According to r²SCAN+rVV10, TiNiB$_6$N$_6$F$_6$ (P312, no. 149) has a shear modulus of elasticity of 61 GPa and an E-modulus of 151 GPa.
At the DFT-HSE06 level, NbTiMg$_2$O$_5$N (P1, no. 1) shows a theoretical band gap E$_g$ of 4.26 eV.
At the r²SCAN+U level, Ni$_2$CdO$_4$ (I4$_1$/amd, no. 141) shows a magnetic moment per atom of 0.29 μB/atom.
At the DFT-r2SCAN level, Sn$_2$SiO$_6$ (P2$_1$2$_1$2, no. 18) shows a magnetic moment per atom of 0.00 μB/atom.